Computed values

crystal  method  remark  result
Sn(100) (I41/amd)/CoSi2(111) (Fm-3m) stack  r2SCAN+rVV10  -  work of separation W_sep 1.67 J m⁻²; shortest nearest-neighbor distance across the interface 2.69 angstrom; work function difference (film minus the substrate) -1.10 eV
SiC2N4(100) (Pn-3m)/YF3(010) (Pnma) stack  r2SCAN+rVV10  -  work of separation W_sep 0.726 J m⁻²; shortest nearest-neighbor distance across the interface 1.66 angstrom; interface dipole potential 1.70 eV
P63/mmc GaSe(0001) on I-42d CuInS2(101)  r2SCAN+rVV10  -  work of separation W_sep 0.209 J m⁻²; shortest nearest-neighbor distance across the interface 3.32 angstrom; interface dipole potential -0.0529 eV
ZnCr2O4(100) (Fd-3m)/Ge(100) (Fd-3m) stack  r2SCAN+rVV10  -  work of separation W_sep 1.47 J m⁻²; shortest nearest-neighbor distance across the interface 1.81 angstrom; interface dipole potential 1.16 eV
Pnnm CrB4(001) on P42/mnm TiO2(101)  r2SCAN+rVV10  this method failed a lab check: work of separation  work of separation W_sep 2.47 J m⁻²
LaAlO3(110) (Pm-3m)/ZrCoBi(110) (F-43m) stack  r2SCAN+rVV10  -  work of separation W_sep 1.67 J m⁻²; shortest nearest-neighbor distance across the interface 1.91 angstrom; interface dipole potential -0.336 eV
Fm-3m Au(100) on 4H SiC(10-10)  r2SCAN+rVV10  this method failed a lab check: work of separation  work of separation W_sep 2.72 J m⁻²
P6/mmm NbB2(0001) on P-3m1 La2O2Se(0001)  r2SCAN+rVV10  this method failed a lab check: work of separation  work of separation W_sep 1.88 J m⁻²
Imma Zn2SnO4(100) [spinel (110)] on F-43m AlSb(110)  r2SCAN+rVV10  -  work of separation W_sep 1.75 J m⁻²; shortest nearest-neighbor distance across the interface 1.74 angstrom; interface dipole potential 0.292 eV
InBO3(10-14) (R-3c)/ZrGeO4(001) (I41/a) stack  r2SCAN+rVV10  -  work of separation W_sep 0.923 J m⁻²; shortest nearest-neighbor distance across the interface 1.98 angstrom; interface dipole potential 0.211 eV
I4/mcm Ta5Si3(110) on P21/m In6S7(001)  r2SCAN+rVV10  this method failed a lab check: work of separation  work of separation W_sep 2.69 J m⁻²
RbHoO2(0001) (R-3m)/TlF(001) (Pbcm) stack  r2SCAN+rVV10  -  work of separation W_sep 0.228 J m⁻²; shortest nearest-neighbor distance across the interface 3.08 angstrom; interface dipole potential -1.17 eV
Fd-3m YNi2(110) on Fm-3m Cu(110), fit 3  r2SCAN+rVV10  -  work of separation W_sep 4.05 J m⁻²; shortest nearest-neighbor distance across the interface 2.43 angstrom; work function difference (film minus the substrate) -0.490 eV
Pnma TiSi(210) on P-3m1 BaMg2Bi2(10-11)  r2SCAN+rVV10  this method failed a lab check: work of separation  work of separation W_sep 0.915 J m⁻²
Pnma BaCu2Se2(001) on R-3m RbErO2(10-14)  r2SCAN+rVV10  -  work of separation W_sep 1.03 J m⁻²; shortest nearest-neighbor distance across the interface 1.89 angstrom; interface dipole potential 2.53 eV
Mg2NF(001) (I41/amd)/ScPtSb(100) (F-43m) stack  r2SCAN+rVV10  -  work of separation W_sep 0.957 J m⁻²; shortest nearest-neighbor distance across the interface 2.08 angstrom; interface dipole potential -1.69 eV